Simulation summary

molybdenite (MoS2) (P63/mmc), V_S^{0} defect, 24-atom cell by PBE+D3(BJ) => mean outward shift of the defect site's first shell of neighbours -0.027 Å, largest shift of a host atom 0.038 Å
Si6C3Sn2Ge (Cm) by PBE+D3 (remark: doubtful: it includes the strain energy of another functional's geometry) => formation energy 0.36 eV per atom
trirutile Ta2MgO6, (001) surface, 18.4 Å film by DFT (PBEsol) => electron affinity 4.81 eV
Ta2NbN3 (P3), W substituting for Nb (3-fold site), 1 in 6 by DFT (PBEsol) => substitution energy 1.78 eV